| compound | symmetry | system | theory | remark | result |
|---|---|---|---|---|---|
| Pt$_{5}$Al | Cmmm | Co$_\text{Pt}$ center (site 1 of 3), substitution level 1/30 | r2SCAN+rVV10 | - | density of states within about 0.4 eV of the Fermi level 0.622 states/eV per atom; spin polarisation near the Fermi level -1.08 %; net spin moment of the cell 3.319 μB; largest spin moment on one atom 2.187 μB |
| RuCo$_{3}$CuAl$_{3}$ | P4mm | Zn$_\text{Al}$ center (next to 8 Al, 4 Co, 1 Cu and 1 Ru), substitution level 1/12 | HSE12s | - | density of states within about 0.4 eV of the Fermi level 0.265 states/eV per atom; spin polarisation near the Fermi level -14.92 %; net spin moment of the cell 21.59 μB; largest spin moment on one atom 2.382 μB |
| Zr$_{3}$AgZn$_{2}$ | P4/mmm | - | DFT-r2SCAN | - | density of states within about 0.4 eV of the Fermi level 0.694 states/eV per atom |
| ZrNbSn2S8 | Pm | In substituting for Sn (site 2 of 2), 1 in 8 | rVV10 | - | density of states within about 0.4 eV of the Fermi level 0.215 states/eV per atom |
| CoPdO3 | R-3 | neutral Co interstitial, 40-atom cell | DFT-HSE06 | - | density of states within about 0.4 eV of the Fermi level 0.394 states/eV per atom |
| Mg$_{3}$Y$_{3}$PdAuCu | P3 | neutral Y$_\text{Mg}$ center, simulation box of 27 atoms | HSEsol | - | density of states within about 0.4 eV of the Fermi level 0.643 states/eV per atom |
| Y$_{6}$GeTe$_{3}$Se$_{2}$ | C2/m | Br$_\text{Te}$ center (site 1 of 2), substitution level 1/9 | DFT-r2SCAN | - | density of states within about 0.4 eV of the Fermi level 0.398 states/eV per atom |
| Ba$_{2}$Ag$_{4}$Bi$_{3}$Sb | P-4m2 | neutral V$_\text{Ag}$ center (site 3 of 3), simulation box of 30 atoms | DFT-r2SCAN | - | density of states within about 0.4 eV of the Fermi level 0.392 states/eV per atom |
| Ga5AlSn | P4/mmm | Pb substituting for Sn, 1 in 4 | r2SCAN-L | - | density of states within about 0.4 eV of the Fermi level 0.386 states/eV per atom |
| Cs$_{2}$PbCrCl$_{6}$ | I4/m | Au$_\text{Pb}$ center, substitution level 1/4 | DFT-PBEsol | - | density of states within about 0.4 eV of the Fermi level 0.157 states/eV per atom; spin polarisation near the Fermi level 100 %; net spin moment of the cell 15 μB; largest spin moment on one atom 3.425 μB |
| La$_{2}$CoCuC | P4/mmm | neutral Co$_\text{i}$ center, simulation box of 30 atoms | SOGGA11 | - | density of states within about 0.4 eV of the Fermi level 0.605 states/eV per atom |
| Sc5Ge3 | P63/mcm | - | vdW-DF3-opt1 | - | density of states within about 0.4 eV of the Fermi level 0.683 states/eV per atom |
| CaYNi$_{2}$As$_{2}$ | P6$_{3}$/mmc | Mn$_\text{Ni}$ center, substitution level 1/12 | DFT-r2SCAN | - | density of states within about 0.4 eV of the Fermi level 0.454 states/eV per atom; spin polarisation near the Fermi level -0.36 %; net spin moment of the cell 4.462 μB; largest spin moment on one atom 3.764 μB |
| Ti5C4N | R-3m | Cl substituting for C (site 2 of 2), 1 in 16 | BLYP | - | density of states within about 0.4 eV of the Fermi level 0.292 states/eV per atom |
| La$_{3}$AuAl$_{3}$Si$_{2}$ | P-62m | - | DFT-r2SCAN | - | density of states within about 0.4 eV of the Fermi level 0.443 states/eV per atom |
| Ta$_{12}$VMo$_{11}$C$_{4}$N$_{12}$ | I4mm | - | optB88-vdW | - | density of states within about 0.4 eV of the Fermi level 0.444 states/eV per atom |
| ScCoRhSn | Pmmm | - | DFT (LDA) | - | density of states within about 0.4 eV of the Fermi level 0.629 states/eV per atom; spin polarisation near the Fermi level 2.45 %; largest spin moment on one atom 0.578 μB |
| PtTe2 | P-3m1 | Nb substituting for Pt, 11.1% Nb | DFT-PBEsol | doubtful: it relaxed to a cell whose proportions differ from the given one's by over 8% | density of states within about 0.4 eV of the Fermi level 0.450 states/eV per atom |
| CoPtNi$_{2}$Al$_{2}$ | P4mm | - | DFT-HSE06 | - | density of states within about 0.4 eV of the Fermi level 0.324 states/eV per atom; spin polarisation near the Fermi level -7.38 %; largest spin moment on one atom 1.945 μB |
| W$_{4}$MoC$_{5}$ | P-6m2 | Ta$_\text{W}$ center (site 1 of 2), substitution level 1/16 | DFT-PBEsol | - | density of states within about 0.4 eV of the Fermi level 0.209 states/eV per atom |
| TiMoAl$_{6}$ | P4/mmm | Ge$_\text{Al}$ center (next to 8 Al and 4 Ti), substitution level 1/24 | DFT-PBEsol | - | density of states within about 0.4 eV of the Fermi level 0.403 states/eV per atom |
| Sr$_{4}$AuZn$_{3}$ | Pmm2 | neutral Xe$_\text{i}$ center, simulation box of 32 atoms | DFT-r2SCAN | - | density of states within about 0.4 eV of the Fermi level 0.728 states/eV per atom |
| MgPtTe | F-43m | - | v2-sregTM | - | density of states within about 0.4 eV of the Fermi level 0.166 states/eV per atom |
| Ca$_{2}$CuO$_{3}$ | Immm | Al$_\text{Cu}$ center, substitution level 1/5 | r2SCAN+SOC | - | density of states within about 0.4 eV of the Fermi level 0.150 states/eV per atom |
| HfZr$_{3}$CN$_{3}$ | P4mm | neutral V$_\text{Zr}$ center (next to 4 C and 2 N), simulation box of 32 atoms | HISS | - | density of states within about 0.4 eV of the Fermi level 0.164 states/eV per atom |
| CaPdCd | Pnma | neutral Pd-on-Cd antisite, 24-atom cell | OFR2 | - | density of states within about 0.4 eV of the Fermi level 0.402 states/eV per atom |
| L12 Pt$_{3}$Ag | - | Pb$_\text{Ag}$ center, substitution level 1/8 | DFT-PBEsol | - | density of states within about 0.4 eV of the Fermi level 0.866 states/eV per atom |
| MnCu$_{2}$Ga | P4/mmm | - | DFT-PBEsol | - | density of states within about 0.4 eV of the Fermi level 0.434 states/eV per atom; largest spin moment on one atom 2.849 μB |
| In$_{5}$Te$_{2}$SeS$_{2}$ | C2/m | neutral Se$_\text{Te}$ center, simulation box of 30 atoms | DFT-PBEsol | - | density of states within about 0.4 eV of the Fermi level 0.425 states/eV per atom |
| Sc$_{8}$C$_{3}$N | R-3m | neutral V$_\text{C}$ center, simulation box of 24 atoms | r2SCAN+rVV10 | - | density of states within about 0.4 eV of the Fermi level 0.711 states/eV per atom |
| TiCu$_{6}$GeSe$_{8}$ | I-4m2 | I$_\text{Se}$ center (next to 3 Cu and 1 Ti), substitution level 1/16 | DFT-r2SCAN | - | density of states within about 0.4 eV of the Fermi level 0.474 states/eV per atom |
| NbCo$_{4}$Ag | F-43m | neutral Nb$_\text{Co}$ center, simulation box of 24 atoms | DFT-r2SCAN | - | density of states within about 0.4 eV of the Fermi level 0.890 states/eV per atom; spin polarisation near the Fermi level -41.97 %; net spin moment of the cell 20.62 μB; largest spin moment on one atom 1.794 μB |